Relaxed structures from a DFT study of interstitial B near the interface of amorphous Al2O3 on amorphous InGaZn4O7

They can include metastable forms and reference structures, such as a clean host or a free molecule. Learned potentials proposed many of the starting structures, and made any amorphous part.

A periodic cell (Al52BGa11In11O155Zn44, charge +3), relaxed in r2SCAN:
274
Lattice="11 0 0 0 11 0 0 0 25.5228" pbc="T T T"
Al 3.615 1.345 0.036
Zn 3.548 4.35 0.077
Zn 0.546 1.318 0.185
O 5.498 3.869 0.198
O 8.568 7.757 0.199
Zn 2.301 6.904 0.311
Al 10.675 4.569 0.359
Zn 5.091 8.643 0.392
Ga 6.646 0.496 0.519
Zn 10.524 7.896 0.47
O 7.003 9.727 0.592
In 7.566 5.828 0.686
O 3.204 8.809 0.785
Zn 8.613 2.324 1.411
O 6.005 7.201 1.448
O 2.98 5.578 1.458
O 3.917 1.892 1.7
O 10.414 1.561 1.822
O 6.864 1.36 2.133
O 7.746 3.98 2.08
O 0.839 7.601 2.12
In 7.729 8.452 2.133
O 10.832 4.46 2.157
In 5.7 3.179 2.265
Zn 4.457 6.507 2.372
Zn 1.325 5.709 2.558
O 8.677 6.602 2.604
Zn 2.353 8.857 2.59
Zn 10.659 10.882 2.721
Ga 3.036 0.941 3.021
O 9.522 9.351 2.981
O 1.65 10.663 2.986
Zn 0.313 2.766 3.166
O 4.877 4.862 3.314
Zn 10.453 7.657 3.524
In 8.928 4.804 3.643
O 3.779 7.889 3.621
O 6.94 9.578 3.68
Zn 6.305 0.59 3.834
O 4.377 10.959 3.808
O 2.126 2.374 3.863
O 5.429 2.47 4.396
O 1.93 5.452 4.436
Zn 5.219 8.976 4.408
In 3.419 3.843 4.599
Ga 8.651 10.011 4.615
O 10.191 3.363 4.73
O 10.291 0.174 4.767
Zn 5.74 5.756 4.81
O 0.944 8.399 4.859
Zn 1.096 10.35 4.965
O 9.925 6.335 5.056
Zn 2.606 7.272 5.067
O 7.548 4.999 5.287
O 7.65 0.416 5.379
O 6.361 7.386 5.551
Zn 4.291 0.551 5.67
In 0.357 4.855 5.735
Zn 9.383 1.567 5.862
Ga 8.143 6.879 5.891
O 8.924 8.675 5.869
O 2.409 0.207 6.139
In 6.417 3.243 6.133
O 4.614 4.661 6.06
O 4.982 9.74 6.212
O 1.788 3.553 6.643
In 10.796 8.042 6.588
Zn 1.374 1.663 6.68
O 3.256 7.668 6.843
Zn 6.613 10.707 6.891
O 5.397 1.421 7.068
O 8.172 2.468 7.119
Zn 5.309 8.07 7.159
Zn 2.855 9.587 7.332
O 0.542 6.199 7.413
O 10.693 1.451 7.545
O 8.633 6.857 7.745
O 0.875 9.334 7.745
Zn 4.577 5.042 7.94
O 6.165 3.986 8.197
Zn 2.282 6.818 8.24
Zn 9.665 2.859 8.449
O 6.718 9.54 8.444
Zn 4.155 1.192 8.53
Ga 1.893 3.738 8.491
O 5.527 6.683 8.497
Zn 7.224 5.604 8.648
Zn 0.087 10.857 8.597
Zn 6.906 2.256 8.661
Zn 10.188 5.78 8.842
O 3.797 10.3 8.932
O 2.57 2.13 9.036
O 3.026 5.057 9.102
O 8.735 4.519 9.196
In 8.335 8.436 9.186
O 0.278 3.979 9.309
O 9.445 10.165 9.607
O 5.642 1.415 9.923
O 2.407 7.535 9.985
Zn 5.624 10.275 9.984
O 8.493 2.089 10.071
O 10.292 7.174 10.221
Zn 5.543 7.417 10.22
O 1.074 10.968 10.313
O 7.438 7.051 10.522
In 2.734 9.569 10.62
Ga 8.406 0.353 10.651
Ga 8.334 3.823 10.863
In 2.144 1.647 11.035
Ga 0.938 7.222 11.028
Zn 3.22 5.1 11.079
O 4.705 8.81 11.132
Zn 0.239 4.27 11.24
Zn 10.648 9.915 11.293
O 7.07 10.346 11.322
Ga 5.437 2.494 11.37
O 6.592 3.956 11.414
O 3.761 3.284 11.649
O 3.47 0.25 11.844
O 9.499 4.881 11.821
Zn 8.931 6.931 11.85
O 1.433 5.665 11.985
O 1.161 8.794 11.964
O 0.61 2.568 12.101
O 9.496 0.315 12.158
O 4.724 6.146 12.477
O 9.401 8.698 12.602
Zn 6.5 5.292 12.845
Zn 5.129 8.381 12.879
Ga 10.122 1.788 12.97
Zn 7.92 9.852 13.032
O 5.704 1.599 13.085
O 8.614 2.825 13.318
Al 4.166 0.596 13.401
B 3.735 6.287 13.452
Zn 0.061 8.73 13.609
O 8.034 6.158 13.672
Zn 4.209 3.483 13.75
Zn 9.366 4.69 13.807
O 3.046 5.16 13.844
O 3.37 7.555 13.814
Al 1.282 5.608 14.018
O 3.245 1.868 14.121
O 0.067 6.89 14.116
O 6.522 8.454 14.147
Ga 7.07 2.337 14.237
Zn 1.478 2.478 14.308
O 0.219 4.157 14.343
O 4.317 10.03 14.34
O 0.058 1.206 14.392
O 6.109 4.026 14.35
O 7.254 10.83 14.639
O 1.36 9.678 14.753
Al 2.941 8.898 14.935
Al 7.629 7.306 14.996
Al 5.89 9.847 15.319
Al 0.402 10.974 15.551
O 7.867 1.96 15.916
O 1.339 5.828 15.94
Al 10.813 6.904 15.905
O 9.101 7.858 15.864
O 9.741 10.437 15.979
Al 8.2 0.257 16.062
O 1.941 3.238 16.145
Al 5.957 4.735 16.077
O 4.287 5.522 16.116
Al 0.353 4.315 16.216
O 6.752 6.38 16.19
O 4.863 3.106 16.323
O 9.88 5.452 16.404
O 3.158 8.272 16.548
O 5.356 0.117 16.611
Al 3.409 4.048 16.603
O 6.468 8.905 16.722
O 1.014 0.566 16.983
O 0.315 8.259 17.021
Al 9.725 9.029 17.039
O 7.387 4.148 17.055
Al 4.88 1.657 17.324
O 10.786 3.11 17.317
Al 3.52 6.436 17.517
Al 1.456 2.114 17.567
Al 7.783 2.514 17.641
Al 8.555 5.352 17.565
O 7.74 0.03 17.774
Al 6.427 7.454 17.824
Al 1.903 8.625 17.819
O 3.252 1.579 17.961
Al 6.12 10.214 18.043
O 3.098 4.707 18.155
O 6.193 2.289 18.411
O 5.043 6.535 18.468
O 7.8 6.604 18.554
O 2.389 7.177 18.638
O 9.477 9.461 18.711
O 9.045 1.936 18.778
O 2.197 10.022 18.817
Al 10.398 3.173 19.098
O 9.199 4.563 19.065
O 5.965 8.799 19.104
O 1.303 2.835 19.204
O 5.065 0.155 19.31
Al 9.019 0.197 19.256
Al 3.267 0.363 19.254
Al 2.543 4.121 19.748
Al 5.766 3.121 19.883
O 6.484 4.712 20.093
O 1.091 5.302 20.089
Al 5.194 5.932 20.139
Al 9.983 8.501 20.092
O 4.004 3.068 20.237
Al 8.213 5.607 20.172
O 0.709 8.408 20.154
O 10.677 0.284 20.278
Al 1.972 6.961 20.357
Al 1.173 10.132 20.448
O 9.345 6.977 20.478
O 7.787 10.93 20.541
Al 5.014 8.637 20.605
O 3.574 5.555 20.691
O 2.457 0.365 20.821
Al 6.107 0.349 20.872
O 10.469 3.076 20.959
O 3.288 8.322 20.987
O 5.842 7.166 21.227
O 5.972 2.06 21.265
Al 0.503 4.412 21.466
O 9.469 9.19 21.638
Al 10.743 1.471 21.682
O 5.306 9.991 21.66
Al 4.325 2.588 21.961
O 2.137 3.811 22.033
O 8.367 5.54 22.036
O 1.809 6.638 22.163
Al 9.011 7.299 22.209
Al 8.413 10.515 22.24
O 0.928 10.058 22.384
O 9.238 1.154 22.543
Al 2.341 0.296 22.608
Al 3.27 5.34 22.557
O 3.966 1.105 22.818
Al 2.952 8.067 22.768
O 1.075 1.626 22.929
O 4.704 4.081 22.87
O 6.85 0.296 23.026
O 10.753 4.83 23.016
O 7.625 7.92 23.044
Al 5.962 7.219 23.127
O 4.193 6.831 23.196
O 10.418 7.505 23.291
O 7.532 3.382 23.428
Al 8.923 4.587 23.378
Al 10.612 9.314 23.422
Al 5.073 10.544 23.41
O 3.249 9.824 23.503
Al 7.89 1.664 23.569
Al 0.785 6.364 23.684
Al 1.63 3.267 23.777
O 8.97 9.954 23.907
Al 6.032 4.218 24.05
O 2.266 5.089 24.12
O 5.746 8.867 24.109
O 6.527 5.878 24.248
O 1.906 7.865 24.241
Al 7.711 8.892 24.572
O 3.022 2.726 24.733
Al 2.114 9.558 25.034
O 5.045 0.4 25.111
O 0.393 3.152 25.118
O 0.29 9.545 25.133
O 9.057 4.722 25.161
O 8.015 1.475 25.294
O 2.175 0.313 25.512
O 0.337 6.141 25.459

A periodic cell (Al52BGa11In11O155Zn44, charge +3), relaxed in r2SCAN:
274
Lattice="11 0 0 0 11 0 0 0 25.5228" pbc="T T T"
O 2.18 0.349 0.019
Al 3.619 1.387 0.06
Zn 3.584 4.41 0.057
Zn 0.549 1.352 0.184
O 5.532 3.903 0.168
O 8.561 7.759 0.18
Al 10.68 4.6 0.377
Zn 2.255 6.966 0.364
Zn 5.093 8.657 0.409
Ga 6.655 0.513 0.525
Zn 10.515 7.915 0.451
O 7.002 9.742 0.604
In 7.559 5.82 0.661
O 3.209 8.845 0.795
Zn 8.633 2.323 1.416
O 2.998 5.609 1.446
O 6.022 7.203 1.438
O 3.952 1.91 1.719
O 10.43 1.57 1.83
O 6.888 1.379 2.131
O 7.769 3.994 2.061
O 0.884 7.603 2.09
In 7.752 8.445 2.125
O 10.852 4.48 2.17
In 5.718 3.197 2.258
Zn 4.474 6.515 2.37
Zn 1.366 5.706 2.579
O 8.725 6.61 2.588
Zn 2.381 8.874 2.621
Zn 10.698 10.886 2.727
Ga 3.065 0.95 3.033
O 9.553 9.348 2.955
O 1.679 10.674 3.005
Zn 0.352 2.768 3.163
O 4.898 4.872 3.31
Zn 10.488 7.656 3.495
In 8.972 4.808 3.622
O 3.809 7.891 3.625
O 6.969 9.564 3.671
Zn 6.335 0.588 3.82
O 4.415 10.954 3.791
O 2.16 2.389 3.861
O 5.447 2.482 4.39
O 1.967 5.446 4.442
Zn 5.261 8.959 4.412
In 3.461 3.84 4.624
Ga 8.686 9.994 4.6
O 10.222 3.356 4.722
O 10.322 0.15 4.759
Zn 5.772 5.763 4.8
O 0.98 8.382 4.827
O 9.98 6.322 5.048
Zn 1.118 10.34 5.005
Zn 2.644 7.26 5.075
O 7.691 0.419 5.329
O 7.589 5.002 5.259
Zn 4.337 0.549 5.65
O 6.399 7.382 5.553
In 0.397 4.834 5.743
Zn 9.435 1.579 5.807
Ga 8.177 6.855 5.881
O 8.954 8.656 5.858
O 2.465 0.203 6.134
In 6.46 3.251 6.124
O 4.672 4.672 6.067
O 5.019 9.73 6.207
O 1.866 3.58 6.64
In 10.825 7.974 6.555
Zn 1.518 1.681 6.769
O 3.306 7.637 6.847
Zn 6.661 10.729 6.844
O 5.452 1.423 7.034
O 8.215 2.443 7.076
Zn 5.358 8.072 7.179
Zn 2.922 9.564 7.296
O 0.588 6.165 7.442
O 10.767 1.452 7.493
O 0.925 9.312 7.636
O 8.722 6.812 7.72
Zn 4.676 5.099 7.944
O 6.227 3.969 8.201
Zn 2.324 6.83 8.267
Zn 9.743 2.826 8.388
O 6.797 9.61 8.407
Zn 4.241 1.133 8.508
Ga 2.01 3.793 8.49
O 5.63 6.724 8.522
Zn 0.144 10.825 8.47
Zn 6.957 2.211 8.625
Zn 7.307 5.568 8.688
O 2.654 2.125 8.928
Zn 10.286 5.7 8.914
O 3.879 10.25 8.894
O 3.125 5.106 9.12
In 8.322 8.404 9.079
O 8.822 4.419 9.152
O 0.431 3.96 9.383
O 9.56 10.049 9.548
O 5.732 1.297 9.889
O 8.627 1.925 9.976
O 2.363 7.624 9.987
Zn 5.669 10.151 9.995
O 1.196 10.965 10.172
O 7.553 7 10.425
O 10.379 7.057 10.353
Zn 5.576 7.23 10.381
Ga 8.503 0.222 10.584
In 2.835 9.572 10.601
Ga 8.449 3.613 10.81
In 2.209 1.666 10.941
Zn 3.459 5.108 11.118
Ga 1.034 7.173 11.138
Zn 10.838 9.949 11.113
O 4.742 8.779 11.211
Ga 5.469 2.365 11.331
O 6.7 3.752 11.331
Zn 0.488 4.25 11.338
O 7.191 10.198 11.254
O 3.806 3.185 11.598
O 9.657 4.664 11.683
Zn 8.976 6.694 11.711
O 3.462 0.248 11.799
O 4.937 6.077 11.932
O 0.962 8.772 12.046
O 0.657 2.45 12.105
O 1.675 5.668 12.083
O 9.574 0.05 12.164
Zn 6.472 5.198 12.655
Zn 4.449 7.788 12.838
Ga 10.174 1.6 12.939
Zn 7.858 9.857 13.004
O 5.68 1.474 13.061
O 8.588 2.572 13.067
Al 4.071 0.559 13.403
O 8.162 5.898 13.391
O 8.979 8.329 13.383
Zn 9.393 4.439 13.599
Zn 4.215 3.381 13.721
Zn 10.946 8.588 13.719
O 2.822 7.59 13.827
Al 1.91 6.073 14.036
Ga 7.069 2.28 14.08
O 3.163 1.802 14.159
Zn 1.458 2.664 14.159
O 6.163 3.952 14.227
O 2.835 4.56 14.32
O 0.258 6.77 14.358
O 4.082 10.114 14.413
O 0.012 1.272 14.475
O 10.941 3.997 14.467
Al 8.361 7.181 14.624
O 5.47 8.027 14.56
O 7.056 10.363 14.696
O 1.157 9.707 14.806
Al 2.757 8.974 14.919
B 5.661 6.929 15.329
Al 5.534 9.726 15.446
O 6.918 6.428 15.494
Al 0.242 10.994 15.591
O 7.687 1.789 15.771
Al 6.026 4.612 15.938
O 4.747 6.059 15.936
Al 7.985 0.06 16.033
O 9.601 10.319 15.957
O 1.987 6.07 16.078
Al 0.271 6.767 16.148
O 9.249 7.564 16.087
O 4.62 3.397 16.18
Al 10.883 3.833 16.187
Al 2.925 4.376 16.159
O 1.571 3.192 16.294
O 5.299 0.207 16.636
O 3.203 8.492 16.572
O 7.546 4.277 16.839
O 10.363 5.414 16.827
O 6.262 8.896 16.875
O 0.827 0.515 17.087
Al 4.845 1.879 17.128
O 0.433 8.294 17.114
Al 9.786 8.931 17.057
O 9.845 2.909 17.197
Al 3.481 6.607 17.398
Al 8.007 2.568 17.479
Al 1.605 1.941 17.569
Al 8.743 5.39 17.606
O 7.701 0.022 17.79
O 3.292 1.575 17.939
O 3.21 4.82 17.881
Al 1.982 8.767 17.879
Al 6.051 10.366 18.119
O 6.208 2.476 18.161
Al 6.433 7.688 18.153
O 7.772 6.611 18.43
O 5.025 6.687 18.468
O 2.445 7.282 18.654
O 9.461 9.451 18.706
O 1.105 2.994 18.887
O 2.28 10.128 18.9
O 8.806 1.93 19.058
Al 10.218 3.084 19.126
O 9.166 4.583 19.155
Al 8.941 0.174 19.282
Al 3.355 0.466 19.344
O 6.03 8.98 19.296
O 5.112 0.288 19.408
Al 2.552 4.26 19.446
Al 5.757 3.138 19.737
O 6.452 4.757 20.041
O 3.945 3.141 20.069
O 1.15 5.319 20.053
Al 5.166 5.973 20.103
Al 9.997 8.547 20.11
Al 8.158 5.617 20.204
O 0.726 8.452 20.163
O 10.672 0.282 20.279
Al 2.013 7.006 20.358
O 9.209 7.072 20.442
Al 1.191 10.19 20.47
O 3.551 5.611 20.628
O 7.761 10.872 20.601
Al 5.003 8.693 20.707
O 2.416 0.517 20.844
O 10.572 3.037 20.94
Al 6.129 0.428 21.008
O 3.276 8.386 21.026
O 5.902 2.164 21.19
O 5.835 7.182 21.22
Al 0.615 4.37 21.425
Al 10.758 1.449 21.707
O 9.526 9.22 21.682
O 5.253 10.058 21.727
Al 4.202 2.701 21.864
O 8.404 5.56 22.042
O 2.234 3.765 22.058
O 1.821 6.654 22.154
Al 9.004 7.324 22.209
Al 8.419 10.522 22.262
O 0.944 10.112 22.388
Al 3.284 5.376 22.539
Al 2.345 0.37 22.64
O 9.246 1.163 22.555
O 3.959 1.201 22.8
O 4.717 4.148 22.814
Al 2.942 8.109 22.795
O 6.828 0.382 22.985
O 1.056 1.656 22.991
O 10.818 4.804 22.969
O 7.614 7.965 23.023
Al 5.96 7.246 23.133
O 4.193 6.876 23.182
O 10.424 7.506 23.279
O 7.563 3.413 23.404
Al 8.985 4.587 23.359
Al 10.61 9.331 23.407
Al 5.042 10.602 23.447
O 3.238 9.885 23.533
Al 7.905 1.7 23.57
Al 0.805 6.37 23.675
Al 1.638 3.306 23.807
O 8.952 9.974 23.925
Al 6.045 4.24 24
O 2.277 5.123 24.106
O 5.746 8.901 24.122
O 6.527 5.905 24.225
O 1.905 7.895 24.248
Al 7.696 8.906 24.58
O 3.025 2.771 24.771
O 5.049 0.444 25.118
O 0.4 3.191 25.142
O 9.08 4.747 25.139
O 0.284 9.571 25.122
Al 2.11 9.597 25.054
O 8.018 1.492 25.289
O 0.336 6.162 25.445

A periodic cell (Al52BGa11In11O155Zn44, charge +1), relaxed in r2SCAN:
274
Lattice="11 0 0 0 11 0 0 0 25.5228" pbc="T T T"
O 2.174 0.355 -0.001
Al 3.619 1.384 0.064
Zn 3.581 4.43 0.054
Zn 0.547 1.355 0.211
O 5.536 3.935 0.177
O 8.554 7.765 0.167
Al 10.675 4.602 0.361
Zn 2.232 6.994 0.395
Zn 10.507 7.926 0.448
Zn 5.084 8.655 0.381
Ga 6.648 0.516 0.519
O 6.994 9.743 0.587
In 7.55 5.817 0.662
O 3.206 8.864 0.799
Zn 8.627 2.307 1.438
O 2.988 5.619 1.447
O 6.005 7.203 1.42
O 3.96 1.884 1.724
O 10.424 1.552 1.843
O 6.881 1.368 2.133
O 7.759 3.982 2.067
O 0.876 7.604 2.079
In 7.741 8.447 2.116
O 10.846 4.478 2.151
In 5.704 3.191 2.283
Zn 4.47 6.513 2.385
Zn 1.355 5.701 2.589
O 8.7 6.598 2.564
Zn 2.367 8.885 2.648
Zn 10.729 10.883 2.8
O 9.539 9.352 2.943
O 1.679 10.667 3.045
Ga 3.056 0.938 3.059
Zn 0.34 2.773 3.164
O 4.873 4.865 3.327
Zn 10.474 7.659 3.505
In 8.945 4.81 3.636
O 3.796 7.886 3.631
O 6.948 9.55 3.665
Zn 6.327 0.583 3.834
O 2.158 2.41 3.819
O 4.418 10.953 3.803
O 5.461 2.477 4.405
O 1.945 5.437 4.449
Zn 5.253 8.939 4.452
Ga 8.661 9.981 4.601
O 10.193 3.34 4.705
In 3.428 3.829 4.665
O 10.298 0.125 4.791
Zn 5.734 5.747 4.838
O 0.934 8.332 4.813
O 9.956 6.278 5.041
Zn 2.615 7.262 5.082
Zn 1.048 10.279 5.213
O 7.672 0.399 5.348
O 7.56 4.996 5.272
O 6.358 7.371 5.581
Zn 4.349 0.549 5.668
In 0.372 4.801 5.751
O 8.929 8.609 5.806
Zn 9.436 1.559 5.858
Ga 8.13 6.835 5.921
O 2.497 0.226 6.15
O 4.654 4.644 6.096
In 6.454 3.229 6.166
O 5.013 9.731 6.226
O 1.846 3.566 6.636
In 10.768 7.913 6.57
O 3.289 7.653 6.84
Zn 1.557 1.642 6.924
Zn 6.657 10.726 6.889
O 5.445 1.409 7.069
O 8.205 2.428 7.109
Zn 5.389 8.106 7.257
Zn 2.93 9.565 7.346
O 0.855 9.461 7.364
O 10.747 1.47 7.52
O 0.561 6.136 7.45
O 8.731 6.832 7.74
Zn 4.684 5.086 7.979
O 6.234 3.969 8.22
Zn 2.344 6.764 8.226
O 6.767 9.522 8.392
Zn 9.721 2.83 8.453
Ga 1.976 3.774 8.499
Zn 0.119 10.813 8.49
Zn 4.247 1.07 8.566
O 5.604 6.714 8.562
Zn 6.95 2.227 8.702
Zn 7.285 5.573 8.819
O 2.602 2.065 8.852
Zn 10.239 5.69 8.95
O 3.879 10.186 8.966
O 3.1 5.076 9.098
O 8.793 4.405 9.241
In 8.318 8.4 9.193
O 0.406 3.951 9.407
O 9.581 10.05 9.542
O 5.72 1.259 9.923
O 2.26 7.657 9.878
O 8.604 1.939 10.012
Zn 5.663 10.057 10.064
O 1.218 10.903 10.131
O 10.318 7.072 10.349
O 7.536 6.958 10.465
Zn 5.535 7.196 10.452
Ga 8.543 0.23 10.607
In 2.884 9.461 10.741
In 2.169 1.61 10.92
Ga 8.412 3.605 10.937
Zn 3.413 5.009 11.118
Ga 0.995 7.168 11.079
Zn 10.871 9.971 11.163
O 7.275 10.103 11.173
Ga 5.409 2.361 11.349
O 6.636 3.744 11.338
Zn 0.408 4.242 11.389
O 4.771 8.707 11.371
O 3.699 3.086 11.501
O 9.6 4.715 11.782
O 4.888 5.956 11.835
Zn 8.944 6.774 11.846
O 3.372 0.184 11.851
O 1.649 5.668 12.027
O 1.02 8.753 12.019
O 9.618 0.08 12.148
O 0.641 2.443 12.101
Zn 6.364 5.141 12.76
O 5.575 1.47 13.042
Ga 10.153 1.635 12.979
O 8.537 2.542 13.047
Zn 7.836 9.73 12.979
Zn 4.804 7.496 13.203
O 9.153 8.27 13.322
Al 4.042 0.487 13.419
O 8.002 5.96 13.486
Zn 9.249 4.534 13.715
Zn 0.032 8.548 13.726
O 2.866 7.593 13.76
Zn 4.272 3.231 13.927
Al 1.977 6.065 13.91
Ga 7.099 2.024 14.144
O 6.681 8.622 14.129
O 3.116 1.694 14.22
Zn 1.456 2.676 14.152
O 2.787 4.482 14.248
O 6.221 3.794 14.291
O 0.353 6.723 14.347
O 4.265 10.009 14.4
O 0.039 1.222 14.467
O 10.808 3.908 14.461
O 7.236 0.015 14.595
Al 7.946 7.415 14.6
O 1.272 9.687 14.806
Al 2.874 8.928 14.9
B 5.305 6.554 15.057
Al 5.885 9.858 15.224
O 6.58 6.416 15.554
Al 0.321 10.953 15.581
O 7.899 2.002 15.91
O 4.521 5.761 15.933
O 9.656 10.293 15.948
Al 6.059 4.554 15.96
Al 8.194 0.288 16.092
Al 3.001 4.412 16.134
O 2.038 6.038 16.11
Al 0.409 6.722 16.107
O 4.612 3.316 16.157
Al 10.897 3.874 16.179
O 8.909 7.535 16.161
O 1.589 3.243 16.285
O 5.394 0.298 16.561
O 3.177 8.417 16.572
O 6.296 8.989 16.747
O 10.388 5.478 16.784
O 7.598 4.414 16.858
Al 9.689 8.871 17.02
O 0.854 0.54 17.077
O 0.364 8.252 17.053
Al 4.876 1.879 17.158
O 9.96 2.958 17.278
Al 3.428 6.564 17.402
Al 1.614 1.985 17.549
Al 8.085 2.766 17.547
Al 8.749 5.637 17.506
O 7.753 0.026 17.793
Al 1.939 8.743 17.834
O 3.299 1.575 17.932
O 3.208 4.776 17.919
Al 6.372 7.707 17.975
Al 6.072 10.387 18.002
O 6.232 2.574 18.165
O 4.993 6.693 18.396
O 7.71 6.695 18.487
O 2.388 7.267 18.645
O 9.494 9.467 18.685
O 1.15 2.988 18.931
O 2.271 10.1 18.866
O 8.825 1.985 19.086
Al 10.248 3.166 19.12
O 9.157 4.668 19.07
O 5.946 8.988 19.165
Al 8.958 0.209 19.255
O 5.133 0.322 19.333
Al 3.356 0.437 19.294
Al 2.544 4.236 19.46
Al 5.758 3.179 19.741
O 6.44 4.794 20.043
Al 5.161 6.016 20.046
O 3.955 3.148 20.098
O 1.144 5.327 20.06
Al 8.143 5.673 20.14
Al 10 8.575 20.094
O 0.724 8.461 20.173
O 10.689 0.301 20.277
Al 2.003 7.01 20.351
O 9.245 7.087 20.433
Al 1.202 10.191 20.451
O 3.562 5.632 20.623
Al 4.999 8.722 20.637
O 7.779 10.879 20.582
O 2.454 0.484 20.819
Al 6.138 0.437 20.917
O 10.555 3.084 20.944
O 3.279 8.398 21.009
O 5.928 2.166 21.175
O 5.833 7.226 21.175
Al 0.607 4.403 21.438
Al 10.752 1.482 21.684
O 9.532 9.24 21.676
O 5.265 10.086 21.669
Al 4.24 2.692 21.86
O 8.396 5.578 22.01
O 2.22 3.792 22.058
O 1.825 6.665 22.151
Al 9.017 7.332 22.189
Al 8.419 10.538 22.25
O 0.958 10.111 22.383
O 9.248 1.181 22.549
Al 3.29 5.38 22.523
Al 2.352 0.369 22.615
O 3.964 1.205 22.791
O 4.717 4.141 22.819
Al 2.955 8.114 22.779
O 6.837 0.381 22.988
O 1.069 1.666 22.953
O 10.804 4.836 22.974
O 7.624 7.977 22.999
Al 5.968 7.259 23.09
O 4.205 6.877 23.16
Al 8.966 4.614 23.34
O 10.432 7.52 23.271
O 7.557 3.423 23.399
Al 10.614 9.343 23.391
Al 5.059 10.62 23.409
O 3.254 9.889 23.515
Al 7.904 1.709 23.568
Al 0.813 6.384 23.677
Al 1.651 3.305 23.799
O 8.956 9.985 23.917
Al 6.043 4.256 24.001
O 2.283 5.128 24.103
O 5.749 8.91 24.091
O 6.536 5.919 24.198
O 1.927 7.897 24.247
Al 7.697 8.913 24.562
O 3.032 2.776 24.779
Al 2.116 9.602 25.04
O 5.05 0.452 25.099
O 0.399 3.187 25.127
O 9.072 4.757 25.126
O 0.29 9.569 25.106
O 8.011 1.505 25.289
O 0.331 6.169 25.437
